Relaxed structures from a DFT study of an O vacancy near the interface of Al2O3 on In-terminated InAs(001)

They can include metastable forms and reference structures, such as a clean host or a free molecule. Learned potentials proposed many of the starting structures, and made any amorphous part.

A periodic cell (Al62As40H2In48O103, charge +2), relaxed in r2SCAN:
255
Lattice="12.2171 0 0 0 12.2171 0 -0.1269 -0.2775 28.9809" pbc="T T T"
In 3.327 5.303 0.148
O 10.321 10.202 0.185
In 2.707 0.123 0.284
In 9.076 6.195 0.459
In 6.375 8.787 0.476
In 6.239 2.768 0.591
In 12.11 9.134 0.586
In 9.142 12.046 0.595
As 1.363 4.091 1.438
As 4.531 7.299 1.589
As 4.438 1.384 1.846
As 10.781 1.365 1.92
As 7.665 4.53 1.897
As 1.623 10.564 1.862
As 10.79 7.391 2.01
As 7.488 10.589 1.977
In 0.19 5.742 3.24
In 2.915 2.991 3.3
In 3.144 8.897 3.267
In 9.224 2.993 3.36
In 6.027 5.978 3.372
In 9.171 9.023 3.356
In 0.078 12.041 3.443
In 5.948 12.094 3.45
As 7.609 1.427 4.812
As 1.551 7.426 4.793
As 1.54 1.413 4.921
As 4.501 4.434 4.864
As 10.765 4.446 4.888
As 7.595 7.507 4.852
As 4.51 10.471 4.906
As 10.674 10.545 4.893
In 6.065 2.911 6.38
In 3.036 5.983 6.431
In 9.134 5.963 6.351
In -0.017 8.944 6.356
In 6.104 9.009 6.427
In 3.015 12.051 6.426
In 9.098 12.091 6.379
In 12.184 2.881 6.452
As 4.554 1.374 7.927
As 10.604 1.386 7.934
As 1.474 4.457 7.934
As 7.587 4.454 7.894
As 10.626 7.472 7.912
As 1.464 10.517 7.897
As 7.579 10.581 7.943
As 4.585 7.489 7.954
In 3.006 2.922 9.425
In 9.082 9.004 9.44
In 3.055 9.061 9.421
In 12.123 12.033 9.411
In 9.081 2.936 9.451
In 6.076 5.935 9.496
In 12.107 5.921 9.468
In 6.055 12.091 9.512
As 1.495 7.494 10.843
As 1.403 1.417 10.903
As 7.566 1.45 11.022
As 4.503 4.415 11.004
As 7.58 7.482 11.025
As 10.611 10.526 10.951
As 4.493 10.592 11.038
As 10.58 4.408 11.057
In 2.882 5.947 12.434
In 0.023 9.008 12.373
In 2.921 -0.018 12.474
In 12.102 2.821 12.549
In 5.967 8.954 12.537
In 9.098 12.078 12.464
In 6.013 2.931 12.592
In 9.155 6.039 12.607
As 7.528 10.577 13.922
As 1.226 10.785 13.93
As 1.368 4.432 14.028
As 4.267 7.508 13.996
As 10.894 7.488 13.98
As 4.425 1.409 14.122
As 7.483 4.555 14.125
As 10.646 1.239 14.164
In 9.326 9.217 15.216
In 8.777 2.619 15.306
In 2.819 9.395 15.341
In 3.141 3.236 15.502
In 5.902 11.923 15.523
In 5.754 5.939 15.582
In 0.003 5.926 15.708
H 8.463 7.69 15.732
O 7.232 1.347 15.889
In 11.925 11.828 15.915
O 4.636 10.127 16.047
O 11.07 9.944 16.374
O 4.051 4.919 16.487
O 6.407 7.631 16.627
O 1.529 6.737 16.986
Al 5.102 8.714 17.042
O 11.111 5.188 17.196
O 1.346 0.105 17.271
O 2.276 2.677 17.346
O 8.303 9.808 17.268
O 8.903 2.584 17.393
Al 7.972 8.026 17.436
O 3.867 7.6 17.544
O 1.923 9.677 17.455
Al 3.123 6.006 17.553
O 5.823 0.27 17.681
Al 7.229 1.41 17.664
O 11.393 1.494 17.735
O 8.229 5.32 17.699
O 9.787 7.752 17.747
Al 0.877 1.675 17.964
Al 9.829 5.997 17.988
Al 10.829 9.169 17.955
Al 1.535 8.111 18.113
O 5.697 9.7 18.344
Al 1.914 11.145 18.44
O 8.506 0.376 18.466
Al 8.238 3.791 18.52
Al 8.688 10.865 18.595
Al 9.888 1.629 18.682
O 6.684 2.872 18.652
Al 5.146 11.313 18.7
O -0.026 8.546 18.929
O 10.439 10.653 18.867
Al 2.827 3.213 18.95
O 2.57 4.954 18.99
O 7.352 7.741 19.112
O 3.487 11.33 19.207
O 5.445 5.27 19.379
O 1.457 2.263 19.614
O 2.243 7.482 19.582
O 9.733 5.837 19.735
O 9.137 2.939 19.819
Al 6.521 9.237 19.825
O 0.793 11.604 19.849
Al 5.696 3.648 19.914
O 4.155 2.717 20.011
Al 6.338 6.59 19.958
O 8.123 9.987 20.026
Al 11.214 11.497 20.195
O 10.586 0.905 20.288
O 0.141 6.171 20.437
O 5.755 10.982 20.418
Al 1.904 5.788 20.468
O 5.332 8.033 20.536
Al 11.91 7.899 20.612
Al 3.582 7.97 20.6
O 11.402 3.445 20.662
Al 10.972 5.107 20.672
O 10.188 8.157 20.82
Al 0.754 2.896 21.103
Al 4.091 10.998 21.135
O 3.051 9.553 21.21
Al 9.99 2.312 21.325
O 7.397 6.14 21.291
Al 9.06 6.822 21.278
Al 1.469 0.032 21.417
O 3.201 0.307 21.511
O 3.223 6.465 21.485
Al 9.088 9.629 21.522
Al 4.203 1.824 21.634
O 6.372 3.683 21.553
O 10.648 10.553 21.602
O 5.865 1.18 21.706
O 1.565 4.352 21.705
O 0.714 1.454 22.118
O 10.01 5.504 22.137
O 8.661 1.53 22.249
O 0.518 8.192 22.21
Al 6.529 11.782 22.211
O 0.861 10.914 22.342
O 8.157 11.008 22.328
O 8.486 8.247 22.522
Al 7.053 2.342 22.612
Al 1.914 9.399 22.621
Al 6.864 5.139 22.672
O 5.04 10.946 22.729
O 3.637 2.842 22.894
O 10.814 2.884 23.038
O 5.075 5.397 23.23
Al 3.616 6.497 23.162
Al 11.519 10.77 23.156
Al 8.902 0.079 23.389
O 8.051 3.862 23.364
O 10.818 0.185 23.511
Al 1.337 4.605 23.512
O 2.95 8.124 23.521
Al 10.531 4.605 23.576
Al 11.992 1.621 23.684
O 12.093 5.592 23.667
O 7.094 0.423 23.788
Al 11.911 7.557 23.831
O 2.615 10.475 23.914
Al 4.62 3.77 23.952
O 7.34 6.245 24.052
O 6.055 2.698 24.211
Al 8.331 7.712 24.22
Al 4.155 11.203 24.185
O 0.89 3.102 24.318
O 2.659 5.518 24.283
O 11.687 9.428 24.276
O 10.187 7.209 24.377
O 9.019 11.272 24.943
O 4.453 0.5 24.984
Al 8.177 3.5 25.076
O 6.979 8.888 25.058
O 0.595 0.791 25.232
Al 2.763 9.123 25.156
Al 6.36 1.13 25.266
O 9.86 4.268 25.265
O 0.678 7.596 25.388
O 4.485 9.993 25.498
Al 7.604 10.434 25.643
O 4.382 4.345 25.652
O 8.109 1.891 25.819
Al 7.071 6.039 25.796
Al 1.219 2.364 25.886
O 3.573 7.752 25.94
Al 3.602 5.95 25.952
Al 10.173 6.825 26.126
O 8.445 7.014 26.136
Al 5.328 8.36 26.081
Al -0.04 9.119 26.227
O 1.605 10.083 26.204
O 6.489 11.669 26.222
O 7.128 4.352 26.272
O 5.563 6.613 26.387
Al 0.788 11.67 26.424
Al 3.989 1.189 26.544
Al 9.879 11.3 26.498
O 11.502 10.781 26.563
O 2.704 2.253 26.682
O 5.559 1.979 26.765
Al 5.518 3.735 26.819
Al 10.816 4.085 26.797
O 11.508 5.738 26.778
Al 0.853 6.662 26.928
O 10.544 8.345 26.909
O -0.006 3.014 26.957
Al 5.113 10.861 26.96
O 8.57 10.223 27.133
O 2.345 5.717 27.22
Al 8.719 1.794 27.497
O 3.934 -0.258 27.607
O 9.882 0.444 27.596
O 5.587 9.305 27.619
H 9.39 5.488 27.812
O 0.668 8.143 27.849
O 9.835 3.096 27.871
O 0.975 0.321 27.981
Al 9.281 8.904 28.041
O 4.992 4.055 28.457
In 11.678 1.79 28.612
O 7.655 1.303 28.79
O 8.124 7.814 28.821

A periodic cell (Al62As40H2In48O103, charge +2), relaxed in r2SCAN:
255
Lattice="12.2171 0 0 0 12.2171 0 -0.1269 -0.2775 28.9809" pbc="T T T"
In 3.298 5.347 0.149
O 10.358 10.217 0.124
In 2.694 0.171 0.292
In 6.358 8.682 0.378
In 9.085 6.183 0.475
In 6.235 2.797 0.611
In 12.128 9.163 0.583
In 9.103 12.012 0.616
As 1.353 4.1 1.435
As 4.522 7.295 1.612
As 10.765 1.347 1.914
As 4.447 1.392 1.856
As 7.663 4.539 1.93
As 7.446 10.517 1.94
As 1.635 10.589 1.864
As 10.807 7.403 1.996
In 0.203 5.762 3.242
In 2.923 3.013 3.299
In 3.154 8.922 3.28
In 9.167 9.026 3.342
In 9.234 2.995 3.373
In 6.025 5.978 3.402
In 5.981 12.08 3.432
In 0.077 12.05 3.455
As 7.619 1.427 4.817
As 1.56 7.446 4.804
As 1.549 1.43 4.919
As 4.505 4.435 4.892
As 10.778 4.467 4.889
As 7.611 7.515 4.862
As 4.524 10.495 4.914
As 10.678 10.541 4.896
In 6.089 2.918 6.402
In 3.053 6.01 6.446
In 9.163 5.987 6.37
In -0.007 8.96 6.378
In 6.123 9.03 6.427
In 3.036 12.085 6.436
In 9.12 12.101 6.385
In -0.01 2.909 6.451
As 10.626 1.413 7.927
As 1.499 4.476 7.945
As 7.619 4.475 7.908
As 1.483 10.547 7.905
As 7.596 10.598 7.95
As 4.58 1.388 7.96
As 4.612 7.516 7.961
As 10.647 7.493 7.957
In 3.05 2.97 9.449
In 3.09 9.103 9.425
In 12.153 12.082 9.413
In 9.118 2.957 9.465
In 12.149 5.933 9.498
In 6.122 5.976 9.506
In 9.088 9.039 9.473
In 6.093 12.1 9.543
As 1.556 7.519 10.847
As 1.447 1.45 10.917
As 7.596 1.482 11.041
As 4.558 4.466 11.018
As 10.602 10.617 10.954
As 10.629 4.406 11.085
As 7.574 7.543 11.075
As 4.538 10.597 11.08
In 0.048 9.081 12.279
In 2.98 0.023 12.478
In 9.136 -0.043 12.538
In 3.03 6.077 12.473
In 12.157 2.822 12.6
In 6.058 2.973 12.612
In 9.159 6.041 12.584
In 5.924 8.94 12.672
As 10.926 7.539 13.854
As 1.303 10.763 13.882
As 1.526 4.46 13.969
As 7.52 10.653 13.961
As 7.553 4.548 14.135
As 4.443 1.493 14.154
As 4.437 7.37 14.239
As 10.725 1.268 14.261
In 9.321 9.173 15.093
In 2.888 9.329 15.239
In 6.016 -0.086 15.54
In 8.991 2.799 15.456
In 0.1 5.982 15.497
In 3.222 3.35 15.586
H 8.29 7.798 15.659
O 7.341 1.537 15.946
In 12.007 11.695 15.854
In 6.202 5.622 16.162
O 4.52 10.085 16.236
O 11.033 9.878 16.29
O 10.773 5.061 16.417
O 4.161 4.99 16.691
O 6.337 7.617 16.783
O 1.59 6.77 16.982
Al 5.036 8.703 17.225
O 1.33 0.101 17.26
O 2.312 2.7 17.378
O 7.942 5.27 17.435
O 8.585 9.73 17.428
O 8.997 2.697 17.549
Al 9.678 5.811 17.493
Al 7.934 8.041 17.514
O 1.828 9.629 17.484
O 9.7 7.552 17.614
O 5.868 0.385 17.681
Al 7.291 1.55 17.718
Al 3.143 6.069 17.693
O 11.424 1.597 17.907
Al 10.518 9.176 17.853
Al 0.908 1.671 17.988
Al 1.24 8.122 18.104
O 3.937 7.628 18.227
O 5.887 9.787 18.306
Al 1.926 11.118 18.409
O 8.508 0.431 18.487
Al 5.186 11.363 18.636
O 6.74 2.994 18.706
Al 8.363 3.901 18.708
Al 8.722 10.947 18.683
Al 9.909 1.643 18.81
O 11.881 8.487 18.821
O 10.467 10.709 18.846
Al 2.841 3.252 18.986
O 2.514 4.989 19.03
O 9.685 5.133 19.129
O 3.524 11.307 19.129
O 7.383 7.784 19.197
O 5.514 5.359 19.427
O 1.51 2.259 19.644
O 1.84 7.551 19.657
O 0.833 11.6 19.84
Al 5.72 3.729 19.943
Al 6.534 9.312 19.868
O 4.195 2.774 20.035
O 9.011 2.786 20.024
Al 6.324 6.705 20.065
O 8.139 10.044 20.08
Al 3.541 7.951 20.197
Al 11.266 11.448 20.199
O -0.069 6.059 20.299
O 10.557 0.811 20.402
O 5.766 11.047 20.383
Al 10.782 4.967 20.453
Al 1.738 5.825 20.459
Al 11.815 7.814 20.516
O 11.355 3.349 20.645
O 5.319 8.139 20.565
O 10.066 8.013 20.808
Al 0.724 2.881 21.089
O 3.041 9.506 21.07
Al 4.102 10.944 21.083
O 3.207 6.5 21.29
Al 1.499 0.021 21.408
Al 9.978 2.212 21.425
O 7.378 6.277 21.42
O 3.239 0.287 21.465
Al 4.225 1.807 21.619
O 6.417 3.789 21.578
Al 9.072 9.689 21.562
O 10.689 10.443 21.578
O 5.917 1.23 21.749
O 1.486 4.375 21.686
Al 8.987 6.963 21.68
O 9.905 5.453 21.933
O 0.732 1.439 22.117
O 0.429 8.118 22.133
O 0.867 10.885 22.308
O 8.197 11.078 22.337
Al 6.539 11.808 22.252
O 8.624 1.556 22.449
Al 1.91 9.335 22.489
Al 7.073 2.441 22.552
O 8.465 8.389 22.684
O 5.058 10.924 22.683
Al 6.821 5.242 22.754
O 3.698 2.808 22.906
O 10.781 2.846 23.036
Al 3.535 6.489 22.99
Al 11.533 10.734 23.135
O 5.01 5.425 23.153
O 8.173 4.062 23.379
Al 8.881 0.075 23.494
O 10.82 0.145 23.492
Al 10.284 4.549 23.494
Al 1.16 4.599 23.462
O 2.817 8.059 23.452
O 11.909 5.552 23.606
Al 11.99 1.593 23.67
Al 11.857 7.514 23.765
O 2.682 10.419 23.79
O 7.03 0.26 23.908
Al 4.641 3.807 23.919
O 2.544 5.493 24.14
Al 4.178 11.196 24.143
O 6.187 2.797 24.183
O 7.191 6.354 24.181
O 11.68 9.383 24.246
O 0.835 3.087 24.292
O 10.106 7.183 24.286
Al 8.236 7.807 24.378
O 4.445 0.507 24.949
Al 2.83 9.083 25.042
O 9.039 11.297 25.02
Al 8.075 3.515 25.079
O 6.965 8.979 25.149
O 0.635 0.762 25.196
Al 6.35 1.133 25.301
O 9.795 4.239 25.28
O 0.561 7.49 25.376
O 4.465 9.996 25.496
O 4.406 4.5 25.598
Al 7.573 10.542 25.708
O 8.07 1.897 25.831
Al 3.293 5.887 25.776
O 3.706 7.63 25.754
Al 1.179 2.361 25.859
Al 7.083 6.105 25.979
Al 10.208 6.837 26.045
O 1.627 10.015 26.09
O 8.499 7.068 26.153
Al 5.358 8.37 26.176
Al -0.036 9.102 26.156
O 7.081 4.384 26.305
O 6.444 11.731 26.341
Al 0.843 11.635 26.381
Al 3.938 1.245 26.478
O 11.547 10.775 26.534
O 2.704 2.375 26.579
Al 9.914 11.266 26.563
O 5.494 2.062 26.687
Al 5.452 3.816 26.833
Al 10.752 4.047 26.785
O 11.406 5.715 26.832
O 10.551 8.37 26.831
O -0.059 2.98 26.927
O 5.824 6.825 26.854
Al 0.729 6.645 26.962
Al 5.027 10.913 26.968
O 2.217 5.699 27.16
O 8.555 10.237 27.175
O 3.833 -0.187 27.548
Al 8.691 1.778 27.506
O 9.881 0.442 27.614
O 5.46 9.395 27.685
H 9.222 5.394 27.832
O 0.654 8.154 27.83
O 0.996 0.328 27.927
O 9.808 3.07 27.895
Al 9.301 8.887 28.015
O 4.927 4.054 28.473
In 11.635 1.741 28.58
O 7.615 1.297 28.787
O 8.171 7.821 28.843

A periodic cell (Al62As40H2In48O103, charge +2), relaxed in r2SCAN:
255
Lattice="12.2171 0 0 0 12.2171 0 -0.1269 -0.2775 28.9809" pbc="T T T"
O 8.146 8.006 0.054
In 2.65 0.231 0.298
In 6.211 8.651 0.399
In 11.907 9.295 0.393
In 8.959 11.954 0.533
In 6.199 2.901 0.609
In 9.003 6.122 0.563
As 1.346 4.174 1.394
As 4.393 7.274 1.635
As 10.676 1.284 1.834
As 4.434 1.427 1.846
As 1.498 10.596 1.76
As 10.772 7.476 1.919
As 7.365 10.499 1.943
As 7.595 4.524 2.073
In 0.113 5.833 3.234
In 3.03 8.957 3.246
In 2.894 3.003 3.292
In 9.112 9.018 3.336
In 9.209 2.903 3.386
In -0.003 12.065 3.425
In 5.954 12.094 3.447
In 5.934 5.98 3.454
As 1.533 7.433 4.822
As 1.514 1.406 4.898
As 7.603 1.381 4.875
As 4.448 4.407 4.929
As 10.75 4.438 4.867
As 7.587 7.495 4.875
As 4.478 10.478 4.89
As 10.654 10.512 4.894
In 6.064 2.887 6.43
In 9.145 5.947 6.387
In -0.027 8.949 6.397
In 6.1 9.017 6.427
In 9.124 12.05 6.426
In 3.018 12.067 6.439
In -0.009 2.909 6.45
In 3.026 5.994 6.483
As 10.671 1.364 7.936
As 7.623 4.412 7.941
As 1.507 10.5 7.931
As 4.568 1.348 7.992
As 1.511 4.432 7.984
As 10.667 7.438 7.973
As 4.636 7.467 7.979
As 7.603 10.537 7.98
In 3.057 2.929 9.517
In 9.142 2.868 9.48
In -0.019 5.917 9.543
In 9.119 8.972 9.5
In 3.136 9.056 9.456
In 0.003 12.063 9.457
In 6.12 5.9 9.55
In 6.096 12.043 9.562
As 1.662 7.449 10.916
As 1.538 1.368 11.026
As 10.68 10.546 10.957
As 7.631 1.38 11.067
As 10.69 4.32 11.061
As 4.588 4.383 11.12
As 7.622 7.442 11.092
As 4.551 10.564 11.129
In 0.196 9.097 12.306
In 9.175 12.04 12.543
In -0.014 2.78 12.629
In 9.219 5.901 12.577
In 3.06 5.973 12.625
In 5.988 8.893 12.633
In 3.133 0.039 12.673
In 6.094 2.824 12.688
As 11.117 7.373 13.717
As 7.673 10.418 13.992
As 1.385 10.759 13.993
As 1.586 4.307 14.132
As 10.68 1.238 14.234
As 7.588 4.462 14.157
As 4.516 7.41 14.313
As 4.779 1.241 14.415
In 9.426 8.794 15.041
In 3.034 9.411 15.394
In 8.899 2.643 15.533
In 3.466 3.206 15.617
In 0.179 5.948 15.572
H 8.681 7.211 15.662
In 11.962 11.796 15.9
In 6.26 5.871 16.032
In 6.454 11.57 16.035
O 10.972 9.906 16.238
O 7.43 1.324 16.292
O 4.721 10.052 16.493
O 4.291 4.949 16.668
O 10.923 5.894 16.903
O 1.734 6.691 16.964
O 6.517 7.799 16.959
O 1.491 -0.049 17.184
O 7.89 5.335 17.346
O 7.985 10.376 17.299
O 2.51 2.557 17.407
Al 9.371 6.373 17.403
O 9.451 3.066 17.528
Al 5.059 8.617 17.48
O 1.948 9.484 17.464
O 11.646 1.379 17.687
Al 3.229 5.929 17.699
O 9.325 8.147 17.803
Al 10.67 9.301 17.839
Al 7.313 1.434 18.032
Al 1.137 1.509 17.953
Al 7.625 8.736 18.047
Al 1.289 8.001 18.076
O 6.171 0.105 18.258
O 4.046 7.431 18.355
Al 2.048 11.002 18.363
Al 8.439 4.089 18.558
O 8.8 0.767 18.715
Al 10.382 2.056 18.738
O 11.91 8.455 18.748
O 10.424 10.804 18.746
Al 8.684 11.249 18.654
O 6.966 3.001 18.785
O 5.929 9.486 18.771
Al 2.913 3.112 19.035
O 2.514 4.838 18.99
Al 5.253 11.128 19.09
O 3.568 11.253 19.078
O 9.408 5.647 19.205
O 5.478 5.182 19.559
O 1.869 7.441 19.619
O 7.478 7.637 19.587
O 1.669 1.991 19.686
O 11.752 3.449 19.661
O 0.893 11.487 19.784
O 8.136 10.102 19.923
O 9.368 3.23 20.05
Al 5.879 3.589 20.046
O 4.313 2.664 20.067
Al 11.322 11.553 20.058
Al 10.703 4.778 20.204
O 12.037 6.029 20.214
Al 6.179 6.559 20.224
O 10.827 1.01 20.325
Al 1.594 5.74 20.292
Al 3.518 7.743 20.326
Al 11.655 7.762 20.414
Al 6.623 9.115 20.544
Al 8.845 6.689 20.672
O 5.244 7.917 20.824
O 9.939 8.108 20.809
O 5.708 10.748 20.854
Al 0.515 2.737 20.97
O 3.078 9.307 21.178
Al 1.664 -0.037 21.296
O 3.092 6.221 21.255
Al 9.953 2.191 21.378
Al 9.111 9.738 21.398
O 10.724 10.569 21.43
O 7.336 6.134 21.484
O 3.413 0.072 21.615
Al 4.241 1.673 21.605
O 6.642 3.575 21.64
O 1.471 4.291 21.642
O 9.865 5.486 21.653
O 5.925 1.088 21.75
O 0.328 8.259 21.833
Al 4.152 10.586 21.882
O 1.013 1.371 22.09
O 7.729 8.738 22.16
O 11.313 2.867 22.281
O 0.95 10.934 22.349
O 8.366 11.224 22.281
Al 6.65 11.731 22.321
Al 3.329 4.907 22.37
Al 1.738 9.312 22.37
O 8.776 1.694 22.537
Al 7.062 2.178 22.664
O 3.712 2.983 22.733
Al 6.817 5.124 22.811
O 5.005 5.094 23.002
Al 11.531 10.829 23.008
O 5.425 10.85 23.183
Al 0.815 4.65 23.356
Al 9.916 5.393 23.439
O 11.778 5.863 23.423
O 10.88 0.24 23.459
Al -0.057 1.62 23.525
O 8.299 4.374 23.544
O 3.099 10.317 23.482
Al 8.999 0.104 23.592
Al 0.009 7.727 23.589
Al 7.744 7.924 23.764
O 1.739 8.25 23.793
O 7.172 0.513 23.853
O 2.407 5.316 23.912
Al 4.726 3.664 24.044
O 9.487 7.098 24.078
O 11.53 9.436 24.055
O 6.239 2.794 24.184
O 6.904 6.448 24.216
O 0.616 3.191 24.283
Al 4.284 11.309 24.377
O 4.365 0.73 24.891
Al 2.727 9.2 24.941
O 6.8 8.974 24.986
O 0.693 0.908 25.15
O 8.994 11.197 25.052
Al 8.282 3.695 25.192
O 9.944 4.407 25.299
Al 6.458 1.263 25.353
Al 3.199 5.974 25.431
O 12.093 7.456 25.379
O 3.715 7.712 25.406
O 4.393 4.601 25.544
Al 7.474 10.506 25.618
O 4.261 10.124 25.685
O 8.132 2.028 25.844
Al 1.14 2.525 25.848
Al 10.21 7.097 25.811
O 1.507 10.192 25.818
Al 7.123 6.3 26.018
Al 12.005 9.285 25.964
Al 5.24 8.422 26.134
O 6.332 11.766 26.17
O 7.106 4.537 26.272
Al 0.758 11.799 26.337
O 10.258 8.785 26.439
Al 3.944 1.394 26.486
O 2.722 2.543 26.461
O 11.493 10.947 26.45
O 5.512 2.213 26.649
O 8.601 7.035 26.589
Al 5.481 3.991 26.814
Al 9.794 10.803 26.799
Al 10.781 4.196 26.863
O 2.119 5.93 26.878
Al 0.546 6.762 26.916
O 5.79 6.942 26.877
O 0.098 3.294 27.012
O 11.207 5.919 27.055
Al 5.017 10.987 27.089
O 8.108 10.018 27.156
Al 8.74 1.695 27.507
O 3.884 -0.015 27.591
O 9.521 0.139 27.616
O 0.473 8.372 27.611
Al 8.898 8.551 27.727
O 5.359 9.416 27.714
O 9.988 2.895 27.802
O 1.007 0.483 27.89
H 9.115 4.994 28.077
O 4.9 4.168 28.439
O 9.999 9.871 28.674
O 7.538 1.433 28.752
In 11.858 2.067 28.75
In 3.097 5.163 28.945
